First-principles data

HSE06 ΔSCF on r2SCAN+rVV10 geometries run on bare, unpassivated (110) InAs, In atom (in C2H6In; bonded to 2 C, and to As of the surface) of the adsorbed product of the step InMe3 → InMe2* + Me*, coverage 0.64 per nm² (remark: its lab check passed, but had no case like this; its calibration, in a metal, may not carry over; the product may have lower forms) finished: core-level In 3d5/2 binding energy (from the vacuum level of the adsorbate-free surface, calibrated to one measured line) = 449.61 eV
HSE06 ΔSCF on r2SCAN+rVV10 geometries run on bare InP(110), surface In atom (bonded to 2 P, and to F and N of the adsorbate; 0.5 Å below the adsorbate-free surface's top heavy atom) beside reacted NF3 (split into N (on In and P), 2 × F (on P) and F (on In)), coverage 0.68 per nm² (remark: its lab check passed, but had no case like this; its calibration, in a metal, may not carry over; other products may be lower) finished: core-level In 3d5/2 binding energy (from the vacuum level of the adsorbate-free surface, calibrated to one measured line) = 449.33 eV
r2SCAN ΔSCF on r2SCAN+rVV10 geometries run on C-type (bixbyite) In2O3(111) without adsorbates, surface In atom (bonded to 5 O, and to O of the adsorbate; 1.0 Å below the adsorbate-free surface's top heavy atom; one of 3 alike) beside reacted H2O2 (split into HO2 (on In) and H (on O)), coverage 0.56 per nm² (remark: its calibration, in a metal, may not carry over; other products may be lower) finished: core-level In 3d5/2 binding energy (from the vacuum level of the adsorbate-free surface, calibrated to one measured line) = 449.59 eV
PBEsol ΔSCF on r2SCAN+rVV10 geometries run on germanium (100) surface (2×1) whose dimers each carry one hydrogen atom and one OH group, with all the groups on the same side of the row, In atom (in C2H6In; bonded to 2 C, and to 2 O of the surface) of reacted InMe3 (split into C2H6In (on O) and CH3 (on Ge)), coverage 0.78 per nm² (remark: its lab check passed, but had no case like this; its calibration, in a metal, may not carry over; other products may be lower) finished: core-level In 3d5/2 binding energy (from the vacuum level of the adsorbate-free surface, calibrated to one measured line) = 449.46 eV
r2SCAN ΔSCF on r2SCAN+rVV10 geometries run on H-covered Ru(0001) (θ = 1 ML, fcc sites), In atom (bonded to 3 Cl, and to Ru of the surface) of intact adsorbed InCl3, coverage 0.99 per nm² (remark: its lab check passed, but had no case like this; its calibration, in a metal, may not carry over) finished: core-level In 3d5/2 binding energy (from the Fermi level, calibrated to one measured line) = 444.11 eV
r2SCAN ΔSCF on r2SCAN+rVV10 geometries run on pristine Cu(111), In atom (in C2H6In; bonded to 2 C, and to 3 Cu of the surface) of the adsorbed product of the step InMe3 → InMe2* + Me*, coverage 1.14 per nm² (remark: its lab check passed, but had no case like this; its calibration, in a metal, may not carry over; the product may have lower forms) finished: core-level In 3d5/2 binding energy (from the Fermi level, calibrated to one measured line) = 443.67 eV